DFT results

Formula & Symmetry & Case & Functional & Remark & Calculated band-gap energy [eV] & measured \\
\hline
hexagonal zinc selenide (ZnSe) & P6_3mc & lattice fixed to that of ZnS & PBE0@PBE & - & 3.68 & unstrained ZnSe (wurtzite, P63mc): band gap 2.8 eV (0 K, direct) \\
Pb2Se2VO8Cl & P21 & - & HSE06 & - & 2.41 & Pb2Se2VO8Cl (monoclinic): band gap 2.41 eV \\
InGaAl2N4 & Pm & - & GW (G0W0 from PBE) & - & 2.78 & - \\
trigonal ordered WSe0.5Te1.5 & P-3m1 & under 1 GPa & rev-vdW-DF2 & - & 0.49 & - \\
Cd2TiSnO6 & R3 & +2% biaxial strain in the (0001) plane & HSE06 & - & 3.56 & - \\
tetragonal BaPbHf2O6 & P4/mmm & - & PBE+U & - & 3.40 & - \\
rhombohedral PbSnSTe & R3m & - & HSE06 & - & 0.33 & - \\
orthorhombic Ba2PdH6 & Cmce & - & HSE06@PBE & - & 2.21 & - \\
TiS2 & - & sheet & HSEsol & - & 0.69 & - \\
hexagonal Ga5C3N & P6_3mc & - & HSE06@PBE & - & 1.32 & - \\
NaGaH4 & P42/nmc & - & GW (G0W0 from PBE) & - & 5.96 & - \\
2H-silver gallium oxide & - & - & r2SCANh & - & 1.75 & AgGaO2 (β, cristobalite type): band gap 2.18 eV \\
orthorhombic Ru2CoRh & Pmm2 & - & LDA & not the ground state & 0.00 & - \\
monoclinic ordered Ge0.5Si0.5O2 & C2 & (001) in-plane biaxial strain of -2% & PBEsol & - & 4.30 & - \\
cubic lithium sulfide (Li2S) & Fm-3m & lattice fixed to that of Li2Se & GLLB-SC & - & 6.30 & - \\
rhombohedral Cu3NbSe3S & R3m & (11-20) in-plane biaxial strain of +2% & RPBE & - & 1.37 & - \\